Computed values

r2SCAN+rVV10 run on OH-terminated α-cristobalite SiO2(101) with 4.9 single Si-OH groups per nm², loss peak (mostly the antisymmetric deformation of CH3 bonded to C) in the infrared difference spectrum (after less before, reacting groups only, field normal to the surface, 20 cm-1 line width) of the step O-Ru(EtCp)* + N2H4 → O-Ru(NHNH2)* + EtCpH (earlier: Ru(EtCp)(dmpd) binds at O-H and loses dmpd as Hdmpd; dmpd = 2,4-dimethylpentadienyl), in-plane cell area of 1.6 nm² (remark: not checked against measurements; the product may have lower forms) finished: loss of infrared intensity per cell, expressed as that of a single line of equal height = 5.6 km/mol
r2SCAN+rVV10 run on adsorbate-free Ir(111), loss peak (mostly the symmetric C-H stretch of CH3 bonded to Ir) in the infrared difference spectrum (after less before, reacting groups only, field normal to the surface, 20 cm-1 line width) of the step Me* → CH2* + H* (earlier: Me is adsorbed alone), in-plane cell area of 1.0 nm² (remark: not checked against measurements; other bonds also changed, which the equation doesn't show; the product may have lower forms) finished: loss of infrared intensity per cell, expressed as that of a single line of equal height = 4.5 km/mol